Computed values

NiCr3(SO4)6 [R3] (at 300 K) was studied in r²SCAN+U, where its median mean free path (MFP) of heat-conducting phonons equals 13 nm, its κ-weighted median phonon speed equals 2.9 km/s and its median heat-carrier lifetime equals 4.9 ps.
V2Te2O7F2 [P-1] (at 300 K) was studied in r²SCAN+U+rVV10, where its median mean free path (MFP) of heat-conducting phonons equals 12 nm and its median heat-carrier lifetime equals 4.4 ps.
Within r²SCAN+U, quadruple perovskite CaCu3Mn4O12 [Im-3] (at 600 K) is found to have a median mean free path (MFP) of heat-conducting phonons of 31 nm, a κ-weighted median phonon speed of 4.4 km/s and a median heat-carrier lifetime of 6.8 ps.
ThB2O5 [C2/c] (at 300 K) was studied in r2SCAN, where its median mean free path (MFP) of heat-conducting phonons equals 18 nm.
Within r2SCAN, Rb2USi4O12 [P-1] (at 300 K) is found to have a median mean free path (MFP) of heat-conducting phonons of 1.2 nm and a median heat-carrier lifetime of 0.90 ps.
Within r²SCAN+U, double perovskite Sr2CoNbO6 [Fm-3m] (at 600 K) is found to have a median mean free path (MFP) of heat-conducting phonons of 2.5 nm, a κ-weighted median phonon speed of 3.8 km/s and a median heat-carrier lifetime of 0.71 ps.
Within r²SCAN+U, CoP2O6 [C2/c] (at 300 K) is found to have a median mean free path (MFP) of heat-conducting phonons of 12 nm and a median heat-carrier lifetime of 4.6 ps.
Within r2SCAN, MgS2O7 [P-1] (at 300 K) is found to have a median mean free path (MFP) of heat-conducting phonons of 13 nm and a median heat-carrier lifetime of 5.1 ps.
Within r2SCAN, monoclinic InPO4·2H2O (at 300 K) is found to have a median mean free path (MFP) of heat-conducting phonons of 22 nm and a median heat-carrier lifetime of 7.5 ps.
Rh2(SO4)3 [R-3] (at 600 K) was studied in r2SCAN, where its median mean free path (MFP) of heat-conducting phonons equals 6.7 nm and its median heat-carrier lifetime equals 2.4 ps.
RbInP2O7 [P21/c] (at 300 K) was studied in r2SCAN, where its median mean free path (MFP) of heat-conducting phonons equals 3.2 nm and its median heat-carrier lifetime equals 1.9 ps.
SrZr4(AsO4)6 [R-3] (at 300 K) was studied in r2SCAN, where its median mean free path (MFP) of heat-conducting phonons equals 1.8 nm, its κ-weighted median phonon speed equals 1.6 km/s and its median heat-carrier lifetime equals 1.1 ps.